Calculated properties

Compound & Symmetry & Theory & Density of states within about 0.4 eV of the Fermi energy [states/eV per atom] \\
\hline
L12 TiIr3 & Pm-3m & r2SCAN & 0.687 \\